First-principles data

Cu [Fm-3m], (001) surface, 10.7 Å film; GGA-PBEsol; surface energy per unit area 1.84 J m-2; vs experiment: Cu (Fm-3m): mean surface energy 1.67 J/m² (near melting point)